Computed values

DFT-PBEsol predicts that CsYZnS₃ (Cmcm) has a bulk modulus K of 31 GPa. DFT-r2SCAN gives Mg2Zn (Pnnm) a bulk modulus K of 46 GPa.